DFT results

compound & symmetry & case & functional & remark & E_surf [J/m^2] \\
\hline
Hf2NiCu3Al2 & P3m1 & (11-20) surface, 10.4 Å film & MACE-MPA-0 (machine-learned potential) & - & 1.69 \\
rhombohedral TlLaSeTe(11-20) slab & No. 160 & 8.9 Å slab & DFT (LDA) & doubtful: it includes the strain energy of another functional's geometry & 0.58 \\
PdNi2B & Cmcm & (001) surface, 13.3 Å film & PET-OMat-S (machine-learned potential) & - & 1.92 \\
orthorhombic AlIn2As3(110) slab & No. 36 & 12.4 Å slab & r²SCAN+rVV10+SOC & doubtful: it includes the strain energy of another functional's geometry & 0.70 \\
tetragonal Al2Ag2Sr(110) slab & No. 129 & 8.8 Å slab & DFT-PBEsol & - & 1.00 \\
orthorhombic AgBa(010) slab & No. 62 & 4.9 Å slab & DFT (LDA) & doubtful: it includes the strain energy of another functional's geometry & 0.56 \\
tetragonal Co5Si(110) slab & No. 123 & 3.6 Å slab & PET-OMat-S (machine-learned potential) & - & 2.11 \\
NiAs-type AlP & P63/mmc & (10-10) surface, 15.5 Å film & HSE12 & doubtful: it includes the strain energy of another functional's geometry & 1.22 \\
monoclinic Cu5Ru(100) slab & No. 12 & 15.4 Å slab & rMS-RPBEl & doubtful: it includes the strain energy of another functional's geometry & 1.68 \\
tetragonal PtCo2W(100) slab & No. 119 & 5.5 Å slab & EAM (force field) & - & 2.32 \\
monoclinic AgLa2Si(010) slab & No. 11 & 8.8 Å slab & PET-MAD-S 1.6 (machine-learned potential) & - & 0.99 \\
CdZnS2 & Pmn21 & (110) surface, 13.7 Å film & DFT-HSE06 & - & 0.35 \\
monoclinic NiRuGeSi(100) slab & No. 4 & 4.6 Å slab & DFT-PBEsol & - & 2.18 \\
Ni6In2N & Fm-3m & (111) surface, 8.7 Å film & DFT-HSE06 & doubtful: it includes the strain energy of another functional's geometry & 1.41 \\
Y5NiSe4 & I4/m & (110) surface, 12.6 Å film & r²SCAN+rVV10 & - & 0.93 \\
tetragonal CoCrTi2(110) slab & No. 123 & 6.3 Å slab & DFT-PBEsol & - & 2.57 \\